With RPBE, we obtain for a germanium dangling bond with two Si back-bonds and one Ge back-bond near the SiO₂/Si₀.₅Ge₀.₅(001) interface, Si₀.₅Ge₀.₅ relaxed (0.9 Å into the Si0.5Ge0.5 from interface 1, total charge 0, reaction: Ge• + H2S → Ge-SH + H) (remark: one path at one site in one model; the released atom ends up bonded, not free; not checked against measurements) an energy of the reaction-path starting point relative to the neutral dangling bond and H₂S at infinite separation of 1.14 eV and an energy change from the isolated neutral dangling bond and gaseous H₂S to the final state of 1.46 eV.

Calculations on a Si dangling bond (backed by two N and one O) near the interface of Si4O5N2 on Si(001) (1.9 Å into the amorphous Si4O5N2 from interface 1, total charge 0, reaction: Si• + H2S → Si-SH + H) with HSE06 (remark: one path at one site in one model; not checked against measurements) yield an energy of the reaction-path starting point relative to the neutral dangling bond and H₂S at infinite separation of 0.08 eV, a TS energy referenced to the separated reactants, neutral dangling bond and gas-phase H₂S of 0.72 eV and an energy change from the isolated neutral dangling bond and gaseous H₂S to the final state of 0.69 eV.